clean W(110) surface, H2O adsorbed on a full inhibitor layer of butylphosphonic acid (bound by BuPO3H2 → PC4H10O3* + ½ H2; 5.4 per nm²), 1.48 nm² surface unit cell | r2SCAN+rVV10 | shortest oxygen–tungsten distance, from the molecule to the surface 2.22 Å | shortest oxygen–hydrogen distance, from the molecule to the surface 1.39 Å | shortest hydrogen–oxygen distance, from the molecule to the surface 1.44 Å | largest O-H bond stretch on adsorption 6 % | Bader charge of the adsorbate 0.02 e